Calculated properties

- model 2 of the a-SiO₂/a-InGaZnO₄ interface with a nearby O vacancy and added H, 0.4 Å into the amorphous SiO2 from interface 1: HSE06 hybrid DFT (remark: one site in one model; one charge is only metastable; includes a wider rearrangement of the stack; this method missed its lab check) transition level above valence band of amorphous InGaZnO4 (+1/0) 4.42 eV, transition level above valence band of amorphous InGaZnO4 (+1/-1) 3.46 eV
- Ga vacancy near the interface of amorphous Al₂O₃ on amorphous InGaZnO₄, 0.4 Å into the amorphous InGaZnO4 from interface 1: HSE06 hybrid DFT (remark: one site in one model; a metastable level; includes a wider rearrangement of the stack; this method missed its lab check) transition level above valence band of amorphous InGaZnO4 (0/-1) 1.61 eV